Calculations on Si substituting for O in Mg2GeO4 (Fd-3m) (1 in 32) with DD-r²SCANH yield a calculated largest eigenvalue gap in the neighborhood of the Fermi level of 3.230 eV, a calculated E_gap (HOMO-LUMO) of 3.230 eV, a total spin magnetic moment of the cell of 2 μB and a largest local magnetic moment (spin contribution) of 0.603 μB. When Mg2GeO4 (spinel, Fd-3m) is measured, the optical gap is 5.1 eV (film, spectroscopic ellipsometry).
Calculations on a neutral Rh-on-P antisite (9-fold site) in TaRhP (P31m, No. 157) (supercell size: 27 atoms, reference: pure elements) with r²SCAN+SOC (remark: doubtful: it includes the strain energy of another functional's geometry) yield an energy of formation of 1.80 eV.
With DFT-HSE06, we obtain for Pb substituting for Pt in BaPtN (P42/mmc) (1 in 8) an energy of substitution of 3.37 eV.
With DFT-r2SCAN, we obtain for P incorporated on the N sublattice (next to 6 Ta) in Ta2MoN3 (P-6m2, No. 187) (1 of 12 replaced) an average DOS within approximately ±0.4 eV of the Fermi level of 0.319 states/eV per atom.